First-principles data

Compound, Symmetry, Case, Functional, Remark, Result
La2NiO6Zn, "C2/m, no. 12", "neutral H in an interstitial position, 40-atom supercell", vdW-DF-C09, -, theoretical widest gap near the Fermi level 0.516 eV; theoretical gap between filled and empty levels 0.000 eV
CMo2Si, "P-6m2, no. 187", "neutral Si vacancy, relative to the pure elements, supercell of 36 atoms", MACE-MPA-0 (machine-learned potential), doubtful: it relaxed to a cell whose proportions differ from the given one's by over 8%, formation energy 1.92 eV